Simulation summary

* RuRhCo2 (No. 156): revTPSS density of states within about 0.2 eV of the Fermi level 1.028 states/eV per atom, mean Fermi velocity 3.643 10⁵ m/s, spin polarisation near the Fermi level -10.32 %, largest spin moment on one atom 1.726 μB
* TaMo (No. 65), ε_biax = +1.5% in the (100) plane: DFT-LDA density of states within about 0.2 eV of the Fermi level 0.737 states/eV per atom, mean Fermi velocity 6.457 10⁵ m/s
* RuNiIrAl2 (No. 107): GGA-PBE density of states within about 0.2 eV of the Fermi level 0.981 states/eV per atom
* TlAsGe2N4 (No. 82): GGA-PBE density of states within about 0.2 eV of the Fermi level 0.685 states/eV per atom
* Nb2CN (No. 129), uniaxial strain ∥ [001]: +4.5%: GGA-PBE density of states within about 0.2 eV of the Fermi level 0.477 states/eV per atom, energy relative to the unstrained cell 31.38 meV/atom, uniaxial stress, positive in tension 16.67 GPa
* TaSiC2 (R3m): WC density of states within about 0.2 eV of the Fermi level 0.387 states/eV per atom, mean Fermi velocity 3.706 10⁵ m/s
* ε-Ag3Sn (Pmmn), +1.6% uniaxial strain along [001], other dimensions held: DFT-LDA density of states within about 0.2 eV of the Fermi level 0.279 states/eV per atom, energy relative to the unstrained cell 2.100 meV/atom, uniaxial stress, positive in tension 2.214 GPa
* CoRu (P4/nmm): GGA-PBE density of states within about 0.2 eV of the Fermi level 1.322 states/eV per atom, mean Fermi velocity 3.733 10⁵ m/s, spin polarisation near the Fermi level -12.33 %, largest spin moment on one atom 1.299 μB